Simulation summary

Within r²SCAN, La2Zn15Al2 in R-3m is found to have a density ρ of 6.99 g/cm³, a ΔE vs. competing phases of 14 meV/atom, an E_coh per atom of 2.25 eV per atom and a N(E_F) of 0.20 per eV per atom. Al₁₂CaO₁₉ in P6₃/mmc was studied in HSE, where its computed VBM–CBM gap equals 6.41 eV. NaBa3O in P63/mmc was studied in r²SCAN, where its average volume per atom equals 41.8 Å³/atom. HfAgKTe₃(0 0 1) surface in P2₁/m was studied in r²SCAN, where its surface energy per unit area equals 0.25 J/m^2. SnAlO₃ in P-31m was studied in r²SCAN, where its r2SCAN Boltzmann-transport lattice thermal conductivity κ_l along the best-conducting direction at 300 K equals 25.30 W m-1 K-1. Within r²SCAN, HfLi₂O₃ in C2/c is found to have a magnetization M of 0.00 μB/atom. Mo₃Ba₄O₁₀ in I4/mmm was studied in r²SCAN+U (remark: without LO-TO splitting), where its highest Γ-point phonon frequency equals 605 cm⁻¹. Within DD-RSH-CAM, Al₃O₃N in R-3m is found to have a computed VBM–CBM gap of 7.32 eV. Within r²SCAN, HfZr5Zn4 in P4/mmm is found to have a formation energy per atom of -0.24 eV per atom. Within GGA-PBEsol, Au₄Pd₂Ca in I4/mmm is found to have a modulus of rigidity (G) of 40 GPa and an E-modulus of 108 GPa. Rb₂BaC₂O₆ in R-3m was studied in a learned potential, harmonic, on a structure that the potential relaxed and DFT didn't, where its frequency of the softest zone-centre optic mode with a machine-learning interatomic potential (negative when imaginary) equals 75 cm⁻¹, its highest zone-centre mode wavenumber from an ML force field neglecting LO/TO splitting equals 1427 cm⁻¹, its lowest phonon frequency at cell-doubling wavevectors from a machine-learning potential (negative if imaginary) equals 41 cm⁻¹, its frequency of the most unstable phonon mode with a machine-learned interatomic potential (negative, or 0 if all modes are stable) equals 0 cm⁻¹, its highest phonon frequency from a machine-learned interatomic potential equals 1548 cm⁻¹ and its average vibrational frequency calculated with a machine-learned force field equals 461 cm⁻¹. Within Boltzmann equation in r²SCAN, CdAg₂GeTe₄ in I-4 is found to have a Wigner coherence term as a fraction of the total lattice thermal conductivity at 300 K (r2SCAN, Boltzmann transport) of 8.13 %, a ratio of κ_L in the most conductive direction to that in the least conductive at 300 K (Boltzmann transport, r²SCAN) of 1.02, a lowest directional κ_L at 300 K (r2SCAN, phonon BTE) of 1.08 W m-1 K-1, an average frequency-normalised phonon linewidth at 300 K (Boltzmann transport, r2SCAN) of 5.01 % and a mean phonon thermal conductivity at 300 K calculated with the r2SCAN functional of 1.09 W m-1 K-1. Zn₂Mg₂TeSe₃ in C2 was studied in HSEsol, where its computed VBM–CBM gap equals 2.69 eV. stannite ZnCu₂GeS₄ was studied in DD-RSH-CAM with spin-orbit coupling, where its computed VBM–CBM gap equals 2.13 eV. In the lab, it shows a band gap of 2.25 eV (stannite, 300 K, direct). Within r²SCAN, Al₃ZnCa(1 1 2) surface in I4mm is found to have a surface energy per unit area of 1.00 J/m^2. Within HSE, chalcopyrite GaLiTe₂ in I-42d is found to have an average volume per atom of 30.0 Å³/atom.